First-principles data

* trigonal In3Ag2RhLa3 [P31m], neutral silver monovacancy, 27 atoms per supercell, pure elements as reference: HSE06 hybrid DFT (remark: doubtful: it includes the strain energy of another functional's geometry) energy of formation 0.88 eV
* Rb2ThCl2I4 [C2/m], neutral I-on-Cl antisite, 36-atom cell, from the pure elements: MACE-MPA-0+D3(BJ) (machine-learned potential) energy of formation 1.10 eV